formula & symmetry & system & method & remark & result \\
\hline
4H-SiC & #186 & defect pair of P substituting for Si and an O interstitial defect, 4H, charge state 0, S = 1/2, hexagonal Si site, approximately Cs symmetry & PBEsol on HSE06 geometries & this charge is never the stable one & net unpaired spin on all carbon atoms combined 0.35 electrons; net unpaired spin on all oxygen atoms combined 0.02 electrons; net unpaired spin on all phosphorus atoms combined 0.26 electrons; net unpaired spin on all silicon atoms combined 0.38 electrons \\
Ta & #229 & suspended (110)-oriented film, 0.47 nm in thickness,, 2 ML thick & PBEsol + non-self-consistent spin-orbit coupling on rescaled r²SCAN geometries & - & Fermi-level DOS per atom 1.51 states/(eV atom) \\